Simulation summary

Within r²SCAN, tetragonal UOs2P2 (space group I4/mmm) is found to have a magnetic moment per atom of 0.00 Bohr magnetons per atom. Within r2SCAN+rVV10, monoclinic FrCuNpTe3 (space group P21/m) is found to have a magnetic moment per atom of 0.00 Bohr magnetons per atom. Within PBE, hexagonal K2YAuTe3 (space group P63/mmc) is found to have a magnetic moment per atom of 0.00 Bohr magnetons per atom. Within r²SCAN, trigonal Nd3TmO6 (space group P3m1) (remark: 4f moments left out) is found to have a magnetic moment per atom of 0.00 Bohr magnetons per atom. Within r2SCAN+U, monoclinic Ca3Mn4Sc2O11 (space group Cm) (remark: the magnetic order is undecided) is found to have a magnetic moment per atom of 0.10 Bohr magnetons per atom. triclinic La4Mn2Fe2O11 (space group P1) was studied in r²SCAN, where its magnetic moment per atom equals 0.00 Bohr magnetons per atom. tetragonal Li10CuO4(O2)2 (space group P-4) was studied in r²SCAN, where its magnetic moment per atom equals 0.00 Bohr magnetons per atom. Within r²SCAN, LiCuMnTe2 (space group Fdd2) is found to have a magnetic moment per atom of 0.00 Bohr magnetons per atom. Within r²SCAN, rhombohedral HfBeBi (space group R-3m) is found to have a magnetic moment per atom of 0.00 Bohr magnetons per atom. monoclinic ordered Hg0.2Cd0.8O (space group C2) was studied in r²SCAN, where its magnetic moment per atom equals 0.00 Bohr magnetons per atom. Within r2SCAN+U, tetragonal Na2MnF5 (space group P4/m) is found to have a magnetic moment per atom of 0.00 Bohr magnetons per atom. triclinic LiVSb2O7 (space group P-1) was studied in r2SCAN+U, where its magnetic moment per atom equals 0.00 Bohr magnetons per atom. tetragonal BeZn2As2 (space group P-4m2) was studied in r²SCAN, where its magnetic moment per atom equals 0.00 Bohr magnetons per atom. Within r2SCAN+U, LiFe2SbO6 (space group Fdd2) is found to have a magnetic moment per atom of 0.00 Bohr magnetons per atom. Within r²SCAN, tetragonal Na2CdF4 (space group I-42d) is found to have a magnetic moment per atom of 0.00 Bohr magnetons per atom. Within r2SCAN+rVV10, monoclinic MnC3S (space group C2/m) is found to have a magnetic moment per atom of 0.00 Bohr magnetons per atom. monoclinic Sr5Co2Fe2O11 (space group C2/m) was studied in r2SCAN+U, where its magnetic moment per atom equals 0.00 Bohr magnetons per atom. rhombohedral Na4BaP2 (space group R-3m) was studied in LAK, where its magnetic moment per atom equals 0.00 Bohr magnetons per atom. La2ZnVO6 (space group P21/c) was studied in r2SCAN+U, where its magnetic moment per atom equals 0.10 Bohr magnetons per atom. trigonal K3P (potassium phosphide) (space group P-3c1) was studied in r²SCAN, where its magnetic moment per atom equals 0.00 Bohr magnetons per atom. monoclinic B2O3 (boric oxide) (space group Cm) was studied in r2SCAN+rVV10, where its magnetic moment per atom equals 0.00 Bohr magnetons per atom. tetragonal LaMn2F7 (space group I4/mmm) was studied in r²SCAN, where its magnetic moment per atom equals 0.00 Bohr magnetons per atom. VFeSb2 (space group P-3m1) was studied in r²SCAN, where its magnetic moment per atom equals 0.00 Bohr magnetons per atom. monoclinic ordered SnSe0.5S0.5 (space group P21/m) was studied in r2SCAN+rVV10, where its magnetic moment per atom equals 0.00 Bohr magnetons per atom. Within r²SCAN, tetragonal Li3TiAg4 (space group P4/nmm) is found to have a magnetic moment per atom of 0.00 Bohr magnetons per atom. tetragonal Cs2LuAlO4 (space group I-4) was studied in r²SCAN, where its magnetic moment per atom equals 0.00 Bohr magnetons per atom. Within r2SCAN+U, monoclinic VCl4 (vanadium tetrachloride) (space group P21/c) (remark: the magnetic order is undecided) is found to have a magnetic moment per atom of 0.20 Bohr magnetons per atom. cubic Ni2FeO4 (space group Fd-3m) was studied in r²SCAN, where its magnetic moment per atom equals 0.29 Bohr magnetons per atom. Mn2RhIr (space group P4/mmm) was studied in PBE, where its magnetic moment per atom equals 0.00 Bohr magnetons per atom. Within r²SCAN, rhombohedral EuZr4S5 (space group R-3m) (remark: the magnetic order is undecided) is found to have a magnetic moment per atom of 0.72 Bohr magnetons per atom. Within r²SCAN, rhombohedral YCo3H2 (space group R-3m) is found to have a magnetic moment per atom of 0.60 Bohr magnetons per atom. monoclinic K6Co4O11 (space group C2/m) was studied in HSE06, where its magnetic moment per atom equals 0.00 Bohr magnetons per atom.